{"compound": "LiPt7", "space_group": "Fm-3m", "system": "r2SCAN structure", "method": "LAK", "resistivity–mean free path product, constant-λ approximation [×10⁻¹⁶ Ω m²]": 5.48}
{"compound": "Ti6Ge5", "space_group": "Ibam", "system": "structure optimized with r2SCAN, axes chosen so that b > a > c", "method": "r2SCAN with spin–orbit coupling", "(ρ₀λ)_a, constant mean free path [×10⁻¹⁶ Ω m²]": 25.6, "(ρ₀λ)_b, constant mean free path [×10⁻¹⁶ Ω m²]": 42.8, "resistivity–mean free path product for transport along c, constant-λ approximation [×10⁻¹⁶ Ω m²]": 14.0, "ρ·λ (constant-MFP model, with ρ taken as 3/Tr σ) [×10⁻¹⁶ Ω m²]": 22.4}
{"compound": "low-temperature Ni3Sn2", "system": "r2SCAN-relaxed structure, b < a < c", "method": "LAK", "(ρ₀λ)_a, constant mean free path [×10⁻¹⁶ Ω m²]": 10.3, "(ρ₀λ)_b, constant mean free path [×10⁻¹⁶ Ω m²]": 16.8, "resistivity–mean free path product for transport along c, constant-λ approximation [×10⁻¹⁶ Ω m²]": 20.2, "ρ·λ (constant-MFP model, with ρ taken as 3/Tr σ) [×10⁻¹⁶ Ω m²]": 14.6}
{"compound": "LaCu4P3", "space_group": "P4/nmm", "system": "r2SCAN-relaxed structure", "method": "hybrid DFT (HSE06)", "(ρ₀λ)_a, constant mean free path [×10⁻¹⁶ Ω m²]": 35.6, "resistivity–mean free path product for transport along c, constant-λ approximation [×10⁻¹⁶ Ω m²]": 45.4, "ρ·λ (constant-MFP model, with ρ taken as 3/Tr σ) [×10⁻¹⁶ Ω m²]": 38.3}
{"compound": "Sc4NCl6", "space_group": "Pbam", "system": "r2SCAN structure, axes c < a < b", "method": "DFT (r2SCAN)", "(ρ₀λ)_a, constant mean free path [×10⁻¹⁶ Ω m²]": 496, "(ρ₀λ)_b, constant mean free path [×10⁻¹⁶ Ω m²]": 499, "resistivity–mean free path product for transport along c, constant-λ approximation [×10⁻¹⁶ Ω m²]": 17.1, "ρ·λ (constant-MFP model, with ρ taken as 3/Tr σ) [×10⁻¹⁶ Ω m²]": 47.9}
{"compound": "La5B2N6", "space_group": "C2/m", "system": "relaxed using the r2SCAN functional, b the shortest axis and a the longest", "method": "DFT (r2SCAN)", "ρ·λ (constant-MFP model, with ρ taken as 3/Tr σ) [×10⁻¹⁶ Ω m²]": 66.1}
{"compound": "BaCdGe", "space_group": "P63/mmc", "system": "r2SCAN structure", "method": "DFT (r2SCAN)", "remark": "its Fermi surface is small, so slight doping could change this greatly", "(ρ₀λ)_a, constant mean free path [×10⁻¹⁶ Ω m²]": 167, "resistivity–mean free path product for transport along c, constant-λ approximation [×10⁻¹⁶ Ω m²]": 428, "ρ·λ (constant-MFP model, with ρ taken as 3/Tr σ) [×10⁻¹⁶ Ω m²]": 209}
{"compound": "Lu5Ni2In4", "space_group": "Pbam", "system": "structure optimized with r2SCAN, axes chosen so that b > a > c", "method": "DFT (PBEsol)", "(ρ₀λ)_a, constant mean free path [×10⁻¹⁶ Ω m²]": 25.8, "(ρ₀λ)_b, constant mean free path [×10⁻¹⁶ Ω m²]": 42.1, "resistivity–mean free path product for transport along c, constant-λ approximation [×10⁻¹⁶ Ω m²]": 12.3, "ρ·λ (constant-MFP model, with ρ taken as 3/Tr σ) [×10⁻¹⁶ Ω m²]": 20.9}
{"compound": "Zr2Sb", "space_group": "I4/mmm", "system": "r2SCAN-relaxed structure", "method": "r2SCAN with spin–orbit coupling", "(ρ₀λ)_a, constant mean free path [×10⁻¹⁶ Ω m²]": 14.3, "resistivity–mean free path product for transport along c, constant-λ approximation [×10⁻¹⁶ Ω m²]": 31.4, "ρ·λ (constant-MFP model, with ρ taken as 3/Tr σ) [×10⁻¹⁶ Ω m²]": 17.4}
{"compound": "LaPdAs", "space_group": "P63/mmc", "system": "r2SCAN-relaxed structure", "method": "DFT (PBEsol)", "(ρ₀λ)_a, constant mean free path [×10⁻¹⁶ Ω m²]": 84.7, "resistivity–mean free path product for transport along c, constant-λ approximation [×10⁻¹⁶ Ω m²]": 256, "ρ·λ (constant-MFP model, with ρ taken as 3/Tr σ) [×10⁻¹⁶ Ω m²]": 109}
{"compound": "BaHg", "space_group": "Pm-3m", "system": "r2SCAN-relaxed structure", "method": "DFT (r2SCAN)", "resistivity–mean free path product, constant-λ approximation [×10⁻¹⁶ Ω m²]": 14.4}
{"compound": "Al8Mo3", "space_group": "C2/m", "system": "r2SCAN structure, axes b < a < c", "method": "DFT (r2SCAN)", "remark": "its Fermi surface is small, so slight doping could change this greatly; it has a gap, or nearly one, in some functional, so may be no metal", "ρ·λ (constant-MFP model, with ρ taken as 3/Tr σ) [×10⁻¹⁶ Ω m²]": 454}